Calculated properties

Formula & Space group & Functional & Theoretical band gap [eV] \\
\hline
Hf$_3$ZrO$_8$ & P$\bar{4}$m2 & HSE06@PBE & 6.33 \\